Q: What does r2SCAN+rVV10 give for monoclinic C8H20N10Ni (#14)?
A: The formation energy from the elements is -0.18 eV atom⁻¹.

Task: estimate the r2SCAN result for tetragonal Zr2Ni9Al (#123).
Answer: minimum nickel–aluminum bond distance d_min 2.47 Å, smallest nickel–nickel separation d_min 2.47 Å and minimum zirconium–nickel bond distance d_min 2.60 Å

Task: estimate the r2SCAN result for hexagonal LaPd2In (#194).
Answer: lanthanum 5d density of states at the Fermi energy per eV per lanthanum atom 0.58, lanthanum 4f density of states at the Fermi energy per eV per lanthanum atom 0.072, palladium 4d density of states at the Fermi energy per eV per palladium atom 0.16, indium 5s density of states at the Fermi energy per eV per indium atom 0.042 and indium 5p density of states at the Fermi energy per eV per indium atom 0.66

Task: estimate the r2SCAN+rVV10 result for triclinic C10H13BiCl2O2 (#2).
Answer: bulk modulus B 13 GPa

Q: What does r2SCAN give for orthorhombic Pd8GaTe2 (#71)?
A: The Ga-site V_zz is 5.32 ×10²¹ V/m², the quadrupole asymmetry parameter for gallium is 0.67, the Ga quadrupolar coupling magnitude is 22.0 MHz, the Ga NQR frequency ν_NQR (highest line) is 11.8 MHz, the Te-site V_zz is -2.40 ×10²¹ V/m² and the quadrupole asymmetry parameter for tellurium is 0.75.

Q: What does r2SCAN give for HfPdSn (P63mc)?
A: The mean net atomic charge of Hf from Bader analysis is 1.59 e, the mean net atomic charge of Pd from Bader analysis is -1.25 e and the mean net atomic charge of Sn from Bader analysis is -0.34 e.

Task: estimate the r2SCAN result for cubic CoIrZnGa (#216).
Answer: mean net atomic charge of Co from Bader analysis 0.13 e, mean net atomic charge of Ir from Bader analysis -1.20 e, mean net atomic charge of Zn from Bader analysis 0.47 e and mean net atomic charge of Ga from Bader analysis 0.60 e

Task: estimate the r2SCAN result for rhombohedral Zr2Ir3In2 (#166).
Answer: bulk modulus B 162 GPa

Task: estimate the r2SCAN result for trigonal ScPd3In2 (#164).
Answer: electron occupation of the 5p subshell per indium atom 2.3 and indium 5p band centre (filled states only, Fermi level at zero) -3.34 eV

Task: estimate the r2SCAN+rVV10 result for trigonal NaIn2AlCl6 (#164).
Answer: electron effective mass in the ab plane 0.43 m₀ and electron effective mass m_e* along the c direction 5.4 m₀

Q: What does r2SCAN give for orthorhombic Hf3GeN (#63)?
A: The electron occupation of the 2p subshell per nitrogen atom is 4.1 and the nitrogen 2p band centre (filled states only, Fermi level at zero) is -5.27 eV.

Task: estimate the r2SCAN result for trigonal AcAlPuO6 (#149).
Answer: electron effective mass in the ab plane 23 m₀ and electron effective mass m_e* along the c direction 49 m₀